Computed values

Within r²SCAN on r²SCAN+rVV10 geometries, the reaction Sr-O + HF → Sr-F + H-O of one molecule with one Sr-O bond in non-crystalline SrTiO3 (for cleavage of one typical Sr–O bond of length 2.66 Å, Sr center bound to 6 O, departing O bound to 1 Ti and 3 Sr, angles at O of 96°, 98° and 107° to the bond) (remark: the same calculation in r2SCAN+rVV10 missed its lab check on reaction energies; a learned potential made the glass; other bonds change too; the search is unsure in glasses with a metal; the molecule falls apart with no barrier) is found to have a reaction energy (from the free gas and the empty glass, negative if favourable) of -0.89 eV.

the reaction Ni(CH2CHCH2)(Cp)* → Ni(cyclo[CCHCHCHCH])(CH2CHCH2)* + H* on Al-terminated NiAl(100) was studied in RPBE//rev-vdW-DF2 (remark: this method puts whole depositions too far uphill; an adsorbate's ring lies on the surface, and has nearly left its metal), where its reaction energy (each species adsorbed separately) equals -0.60 eV.

the elementary step CoH(PF3)3* + * → Co(PF3)3* + H* on Co(0001) was studied in RPBE//rev-vdW-DF2 (remark: this method puts whole depositions too far uphill; a bond is so stretched that an adsorbate may be little more than its pieces; a ligand is bound by another atom than usual), where its reaction energy (each species adsorbed separately) equals 0.17 eV.

Within RPBE//rev-vdW-DF2, the surface reaction Al(CH3)3Br* + ZrBr3* → Al(CH3)2Br* + Zr(CH3)Br3* on Al-terminated D0_23-ZrAl3(110) (remark: this method puts whole depositions too far uphill) is found to have a reaction energy (each species adsorbed separately) of -0.63 eV.

Within HSE06-D3(BJ)//r²SCAN+rVV10, the reaction CH2* → CH* + H* (decomposition of an adsorbed fragment; the group's H moves to a surface Ge atom that is two bonds from its site) bridging the two atoms of one dimer (Ge and Ge) on otherwise clean germanium (001)-(2×1) surface (lateral cell area of 2.56 nm²) (remark: not checked against measurements; other bonds change too; the initial surface has a lower form; the surface rearranged as it relaxed) is found to have a reaction energy of 1.35 eV.

The reaction O-H* + O-Zr(NEt2)3* → (O)2Zr(NEt2)2* + HNEt2 (later ligand exchange; following O-H* + Zr(NEt2)4 → O-Zr(NEt2)3* + HNEt2; the grafted Zr is bonded to two O of the surface) on hydroxylated monoclinic ZrO2(-111), with 4.5 bridging OH per nm² (1.33 nm² cell) was studied in RPBE//r²SCAN+rVV10 (remark: not checked against measurements), where its reaction energy (to the separated products, at the best site found) equals -1.12 eV and its reaction energy (to the adsorbed products, before desorption) equals 0.12 eV.

the reaction TiCpCl* → Ti(Cp)* + Cl* on Si/Ti-terminated C54-TiSi2(131) (axes a < b < c) was studied in r²SCAN+rVV10//rev-vdW-DF2 (remark: this method puts whole depositions too far uphill), where its reaction energy (each species adsorbed separately) equals 0.77 eV.

Mo(CH2CHCH2)(CO)2* → Mo(CO)2* + CH2CHCH2* on Mo(111) was studied in RPBE//rev-vdW-DF2 (remark: this method puts whole depositions too far uphill), where its reaction energy (each species adsorbed separately) equals 0.29 eV.

Within rev-vdW-DF2, the reaction Ni(tmeda)* → Ni* + tmeda* on Si-terminated NiSi2(111) precovered with 5.2 Cl per nm² (1.15 nm² cell, tmeda: tetramethylethylenediamine) (remark: this method puts whole depositions too far uphill) is found to have a reaction energy (each species adsorbed separately) of 0.12 eV.

The reaction CH3* + H* → CH4(g) (recombinative desorption) at facing atoms of two dimer rows (Ge-CH3 and Ge-H) on otherwise clean silicon (001)-(2×1) surface (lateral cell area of 2.36 nm²) was studied in HSE06-D3(BJ)//r²SCAN+rVV10 (remark: not checked against measurements; a bare dimer is flat rather than buckled in some state; a state with two lone dangling bonds may have a lower, spin-polarized form), where its reaction energy (to the separated products) equals 0.73 eV.

Within RPBE//rev-vdW-DF2, the reaction Si3H8* → SiH3SiH2* + SiH3* on Ni/Si-terminated NiSi(111) precovered with 1.9 (Cp) per nm² (1.54 nm² cell) (remark: not checked against measurements) is found to have a reaction energy (each species adsorbed separately) of -1.51 eV.

the elementary step OCHCH2CO* + * → OCCH2CO* + H* on Ir(100) was studied in RPBE//rev-vdW-DF2 (remark: not checked against measurements), where its reaction energy (each species adsorbed separately) equals -0.50 eV.